Ti solute atom in the Σ9 (114)/[1-10] symmetric tilt GB of face-centred cubic Cu, replacing copper 3.2 Å from the grain-boundary plane, one solute atom for every 1.08 nm² | r2SCAN (remark: this method missed its lab check) | segregation energy from a substitutional site in bulk Cu (negative if bound): 0.02 eV